DFT results

According to Ziman's formula (on r²SCAN's electron-phonon coupling, with PBEsol's spin-orbit correction), intermetallic OsPtAl2 (P4/mmm) (spin-orbit: if heavy) has a rise of the phonon-limited resistivity with temperature at 300 K in r2SCAN, with any correction for spin-orbit coupling of 0.390 % per K.
According to Ziman's formula (on r²SCAN's electron-phonon coupling, with PBEsol's spin-orbit correction), the molybdenum osmium silicide MoOs3Si4 (R3) (spin-orbit: if heavy) has a rise of the phonon-limited resistivity with temperature at 300 K in r2SCAN, with any correction for spin-orbit coupling of 0.369 % per K.